Computed values

With r²SCAN, we obtain for CdH2P2O7 (space group C2/c) a shear modulus of 27.8 GPa, a modulus of elasticity of 71.7 GPa, a Poisson ratio (ν) of 0.29, a calculated density of 3.50 g/cc, a B of 52.9 GPa and an A^U of 1.5. With r2SCAN+rVV10, we obtain for triclinic C14H8Cl2 (space group P-1, No. 2) an elastic stiffness constant C45 of 0.5 GPa, an elastic stiffness constant C46 of -1.2 GPa and an elastic stiffness constant C56 of 0.7 GPa. With r²SCAN, we obtain for rhombohedral H6O12P3Sc (space group R3c, No. 161) a n(O 2p) per atom summed over filled states of 5.0 and a DOS-weighted average of E − E_VBM over occupied O 2p states of -2.88 eV. With r2SCAN+rVV10, we obtain for trigonal Br2Mg (space group P-3m1, No. 164) a mean Bader atomic volume of magnesium of 5.8 Å3 and a mean Bader atomic volume of bromine of 36.8 Å3. With r2SCAN+U, we obtain for triclinic C2CsMnO6 (space group P-1, No. 2) a shortest C–O bond length of 1.26 Å, a shortest Mn–O bond length of 1.94 Å and a shortest Cs–O bond length of 3.04 Å. Calculations on rhombohedral InNa4Pu3S8 (space group R-3m, No. 166) with r²SCAN yield a size of the spin moment per plutonium atom with spin-orbit interaction included of 4.54 Bohr magnetons and a net μ_spin (SOC) of 14.52 μB per formula unit. Calculations on monoclinic CoI4KTl (space group P21/m, No. 11) with r2SCAN+U+rVV10 yield a size of the spin moment per cobalt atom with spin-orbit interaction included of 2.57 Bohr magnetons. With r2SCAN+U, we obtain for K6Co2O5 (space group P42/mnm) a calculated minimum vertical gap between the valence and conduction bands of 2.04 eV.